Simulation summary

- hexagonal Mn<sub>3</sub>Ge (No. 194): DFT (r2SCAN) real part of the dielectric function at 633 nm 2.0, imaginary permittivity ε″ at 633 nm 19
- ScMgCu<sub>2</sub>Ga<sub>2</sub> (No. 164): DFT (r2SCAN) real part of the dielectric function at 633 nm -3.8, imaginary permittivity ε″ at 633 nm 15
- V<sub>5</sub>WSi<sub>2</sub> (No. 115): DFT (r2SCAN) real part of the dielectric function at 633 nm 5.1, imaginary permittivity ε″ at 633 nm 30
- BaAl<sub>2</sub> (No. 74): DFT (r2SCAN) real part of the dielectric function at 633 nm 5.0, imaginary permittivity ε″ at 633 nm 27
- YHfGe<sub>4</sub> (No. 38): DFT (r2SCAN) real part of the dielectric function at 633 nm -0.65, imaginary permittivity ε″ at 633 nm 20
- V<sub>2</sub>FeCo (No. 123): DFT (r2SCAN) real part of the dielectric function at 633 nm 8.2, imaginary permittivity ε″ at 633 nm 26
- Sr<sub>2</sub>Ir<sub>4</sub>GeSb<sub>3</sub> (No. 115): DFT (r2SCAN) real part of the dielectric function at 633 nm -2.9, imaginary permittivity ε″ at 633 nm 11
- Ba<sub>2</sub>GaSn<sub>3</sub> (No. 25): DFT (r2SCAN) real part of the dielectric function at 633 nm 1.5, imaginary permittivity ε″ at 633 nm 16
- Ca<sub>2</sub>Ir<sub>2</sub>In<sub>3</sub>Al (No. 8): DFT (r2SCAN) real part of the dielectric function at 633 nm -2.1, imaginary permittivity ε″ at 633 nm 15
- Rh3Ga2Al (P4/mmm): DFT (r2SCAN) real part of the dielectric function at 633 nm 3.2, imaginary permittivity ε″ at 633 nm 13
- NaCd<sub>4</sub>As<sub>3</sub> (No. 166): DFT (r2SCAN) real part of the dielectric function at 633 nm 10, imaginary permittivity ε″ at 633 nm 12
- Ba<sub>3</sub>Zn<sub>2</sub>In<sub>3</sub> (No. 12): DFT (r2SCAN) real part of the dielectric function at 633 nm -6.3, imaginary permittivity ε″ at 633 nm 14
- quadruple perovskite PrMn<sub>7</sub>O<sub>12</sub> (No. 12): r2SCAN+U real part of the dielectric function at 633 nm 1.4, imaginary permittivity ε″ at 633 nm 2.0
- La<sub>2</sub>NiPd<sub>3</sub>Al<sub>4</sub> (No. 115): DFT (r2SCAN) real part of the dielectric function at 633 nm -8.1, imaginary permittivity ε″ at 633 nm 12
- Y2Cu2Ga (C2/c): DFT (r2SCAN) real part of the dielectric function at 633 nm -9.5, imaginary permittivity ε″ at 633 nm 16
- CaLa<sub>3</sub>S<sub>4</sub> (No. 221): r2SCAN+rVV10 real part of the dielectric function at 633 nm -1.1, imaginary permittivity ε″ at 633 nm 1.6